rev-vdW-DF2 gives an adlayer of MeCp on Al-terminated D023-ZrAl3(110) (2.45 nm² cell) (remark: lies above a mixture of thinner and denser layers in rev-vdW-DF2) a work function (3.3 per nm²) of 3.83 eV and a mean Bader charge per adsorbate (3.3 per nm²) of -0.77 e.
RPBE on rescaled r2SCAN geometries predicts that an unsupported (110) film with a thickness of 3.99 nm, made of niobium metal (Nb) in Im3̄m, no. 229 (17-atomic-layer-thick film) (remark: this method missed its lab check on elements' work functions) has a work function of 4.36 eV.